Calculated properties

- F-substituted SrO-terminated tetragonal SrTiO3(001), initially bare, with 2.5 O per nm² each swapped for 2 F, simulation cell with a 1.21 nm² cross-section parallel to the surface: r2SCAN+rVV10 mean QTAIM (Bader) atomic charge in the starting surface, surface Ti subsequently bonded to 1 added F 2.32 e, mean QTAIM (Bader) atomic charge of surface Ti in the modified surface, 1 added F attached 2.32 e, mean Ti–O back-bond length before modification, for back bonds that stay intact, surface Ti bonded to 1 of the added F 1.957 Å, post-modification average Ti–O back-bond distance (unbroken bonds) at surface Ti sites with 1 added F 1.922 Å
- H-capped 4H-SiC(0001) with 6.1 H per nm² swapped for Cl (one H on every top Si before exchange), simulation cell with a 0.98 nm² cross-section parallel to the surface: r2SCAN+rVV10 (remark: on the hexagonally stacked one of this polytype's two terraces) mean QTAIM (Bader) atomic charge in the starting surface, surface Si subsequently bonded to 1 added Cl 2.87 e, mean QTAIM (Bader) atomic charge of surface Si in the modified surface, 1 added Cl attached 2.93 e, mean Si–C back-bond length before modification, for back bonds that stay intact, surface Si bonded to 1 of the added Cl 1.879 Å, post-modification average Si–C back-bond distance (unbroken bonds) at surface Si sites with 1 added Cl 1.874 Å
- initially clean Au(100) after adsorption of 17.8 F atoms per nm², simulation cell with a 1.34 nm² cross-section parallel to the surface: r2SCAN+rVV10 (remark: a rebuilt layer, which a real surface needn't reach) mean QTAIM (Bader) atomic charge in the starting surface, surface Au subsequently bonded to 1 added F -0.05 e, mean QTAIM (Bader) atomic charge of surface Au in the modified surface, 1 added F attached 0.31 e, average initial length of the Au–Au back bonds left unbroken by the modification, for surface Au atoms that bond to 1 added F 2.890 Å, mean d(Au–Au) of intact back bonds, post-modification, surface Au with 1 added F 2.875 Å
- Cu2O(111) (initially clean) + 2.4 HBr(ads) per nm², simulation cell with a 1.24 nm² cross-section parallel to the surface: r2SCAN+rVV10 (remark: a rebuilt layer, which a real surface needn't reach) mean Bader charge on the unmodified surface, lifted Cu bonded to 2 added Br 0.63 e, mean Bader charge on the modified surface, lifted Cu bonded to 2 added Br 0.57 e, pre-modification mean bond distance of intact back bonds to Cu for lifted surface Cu coordinated by 2 added Br 2.703 Å, final (post-modification) average length of the surviving Cu–Cu back bonds of a lifted surface Cu that has gained 2 Br from the added atoms 2.925 Å